Pb3O4 [Pbam] / r²SCAN / rms vibrational amplitude of lead along a single axis at T = 0 K: 0.035 Å / rms vibrational amplitude of oxygen along a single axis at T = 0 K: 0.060 Å
Na2TiOS2 [No. 14] / r²SCAN / rms vibrational amplitude of sodium along a single axis at T = 0 K: 0.074 Å / rms vibrational amplitude of titanium along a single axis at T = 0 K: 0.044 Å / rms vibrational amplitude of oxygen along a single axis at T = 0 K: 0.066 Å / rms vibrational amplitude of sulfur along a single axis at T = 0 K: 0.059 Å
Mg2ZnBi2 [No. 72] / r2SCAN+rVV10 / rms vibrational amplitude of magnesium along a single axis at T = 0 K: 0.070 Å / rms vibrational amplitude of zinc along a single axis at T = 0 K: 0.053 Å / rms vibrational amplitude of bismuth along a single axis at T = 0 K: 0.039 Å
RbScO2 [P63/mmc] / r²SCAN / rms vibrational amplitude of rubidium along a single axis at T = 0 K: 0.043 Å / rms vibrational amplitude of scandium along a single axis at T = 0 K: 0.041 Å / rms vibrational amplitude of oxygen along a single axis at T = 0 K: 0.056 Å